Computed values

An O atom (bonded to 2 In and 1 Zn; 2.90 Å from the defect) at interstitial H (charge +1; as a hydroxyl; nearest metals In at 2.7 Å, In at 2.8 Å, Zn at 2.9 Å, In at 3.2 Å and In at 3.6 Å) in low-density amorphous structure of InGaZnO4 at 4.75 grams per cubic centimetre was studied in DFT (r2SCAN) (remark: such values missed their lab check; a learned potential made the glass; includes a lasting rearrangement of the glass), where its nuclear quadrupole coupling constant C_Q of ¹⁷O equals 5.56 MHz and its electric-field-gradient (EFG) asymmetry η equals 0.42.